First-principles data

At the mBEEF level, the Ga_Ta defect in beta-Ta2N (16.7% Ga doping) shows a density of states within about 0.4 eV of the Fermi level of 0.337 states/eV per atom.